Computed values

Within rVV10, a sheet of PbSnSSe (Pm) (1 layer) (remark: doubtful) is found to have a CBM depth below vacuum of 4.2 eV.

Within vdW-DF3-opt1, 4Hb-TaSe2 is found to have an electronic density of states near the Fermi level (within about 0.4 eV) of 0.562 states/eV per atom.